Simulation summary

- SrCu3 (P63/mmc), (10-10) surface, 10.8 Å film: HSE06 (remark: doubtful: it includes the strain energy of another functional's geometry) surface energy σ 1.05 J m⁻²
- Zr3CoGe2(001) (Pnma), 15.6-Å-thick slab: LDA (remark: doubtful: it includes the strain energy of another functional's geometry) surface energy σ 1.96 J m⁻²
- Ag3Zn3Al2 (C2/m), (010) surface, 9.1 Å film: r²SCAN surface energy σ 0.79 J m⁻²
- CaZn2AlSi (I-4m2), (100) surface, 8.0 Å film: PET-OMAD-S (machine-learned potential) surface energy σ 0.90 J m⁻²
- Mn2Ga5(100) (P4/mbm), 8.7-Å-thick slab: LDA (remark: doubtful: it includes the strain energy of another functional's geometry) surface energy σ 1.56 J m⁻²
- BaPd2Ga(10-10) (P6_3/mmc), 7.6-Å-thick slab: LDA (remark: doubtful: it includes the strain energy of another functional's geometry) surface energy σ 1.39 J m⁻²
- AuCuGa2O4(11-20) (P-6m2), 6.0-Å-thick slab: r2SCAN+D4 surface energy σ 1.27 J m⁻²
- Sr2MgBi2 (Cmc21), (110) surface, 4.7 Å film: PBEsol surface energy σ 0.61 J m⁻²
- BaRh2Ge2(101) (I4/mmm), 3.9-Å-thick slab: LDA (remark: doubtful: it includes the strain energy of another functional's geometry) surface energy σ 1.38 J m⁻²
- CaPd2Sn(10-10) (P6_3/mmc), 7.9-Å-thick slab: r²SCAN surface energy σ 1.18 J m⁻²
- K2NiF6(110) (Fm-3m), 11.4-Å-thick slab: MS1 (remark: doubtful: it includes the strain energy of another functional's geometry) surface energy σ 0.21 J m⁻²
- Hf2RuRh (Fm-3m), (110) surface, 9.1 Å film: PBEsol surface energy σ 1.96 J m⁻²
- Al8Si(101) (I4/mmm), 14.4-Å-thick slab: HSE12 (remark: doubtful: it includes the strain energy of another functional's geometry) surface energy σ 1.07 J m⁻²
- PdCu2Sn2 (P-6m2), (11-20) surface, 6.6 Å film: PBEsol surface energy σ 0.85 J m⁻²
- Nb5Mo4Cu(101) (P4/mmm), 9.4-Å-thick slab: r2SCAN+SOC (remark: doubtful: it includes the strain energy of another functional's geometry) surface energy σ 3.05 J m⁻²
- HfFeGe(100) (P4/nmm), 9.6-Å-thick slab: LDA (remark: doubtful: it includes the strain energy of another functional's geometry) surface energy σ 2.66 J m⁻²
- Hf4NiGe(100) (I422), 6.5-Å-thick slab: PET-OMat-S (machine-learned potential) surface energy σ 1.96 J m⁻²
- Ti3MoGa2 (P4/mmm), (110) surface, 11.3 Å film: r²SCAN surface energy σ 1.98 J m⁻²
- BaIr2As2(101) (I4/mmm), 15.4-Å-thick slab: HSE06 (remark: doubtful: it includes the strain energy of another functional's geometry) surface energy σ 0.81 J m⁻²
- NbAu2(11-20) (P6/mmm), 9.2-Å-thick slab: r2SCAN+SOC surface energy σ 1.94 J m⁻²
- CsNa2Bi(110) (Fm-3m), 5.7-Å-thick slab: PBEsol (remark: doubtful: the cells may differ in a second way, such as a distortion that only some of them made, so their differences needn't come from the stated change) surface energy σ 0.15 J m⁻²
- SrPdSb(11-20) (P6_3/mmc), 6.7-Å-thick slab: PET-OMat-S (machine-learned potential) surface energy σ 0.79 J m⁻²
- Nb3V4Sn2(11-20) (P-3m1), 6.7-Å-thick slab: r²SCAN surface energy σ 2.06 J m⁻²
- InNiSb(110) (F-43m), 8.7-Å-thick slab: SevenNet-l3i5 (machine-learned potential) surface energy σ 0.60 J m⁻²
- In2GaN3(10-10) (P-3m1), 11.1-Å-thick slab: PBEsol surface energy σ 1.94 J m⁻²
- RuPtNi3Al5(110) (P4mm), 4.2-Å-thick slab: PET-OMat-S (machine-learned potential) surface energy σ 1.61 J m⁻²
- Ti3TaW4(010) (Cmm2), 9.0-Å-thick slab: r2SCAN+D3(BJ) (remark: doubtful: it includes the strain energy of another functional's geometry) surface energy σ 3.19 J m⁻²
- Pt3Sb2(010) (Ibam), 11.0-Å-thick slab: r2SCAN+D3(BJ) surface energy σ 1.07 J m⁻²
- ThAsS(100) (P4/nmm), 9.9-Å-thick slab: r²SCAN surface energy σ 1.06 J m⁻²
- Ca4SnP(101) (P4/mmm), 8.2-Å-thick slab: PET-OMat-S (machine-learned potential) surface energy σ 0.40 J m⁻²
- AgCd2AlO4(100) (I-42m), 10.1-Å-thick slab: r2SCAN+rVV10 surface energy σ 1.48 J m⁻²
- Ta2NbWRu2(100) (Cmmm), 8.9-Å-thick slab: HSE06 (remark: doubtful: it includes the strain energy of another functional's geometry) surface energy σ 2.88 J m⁻²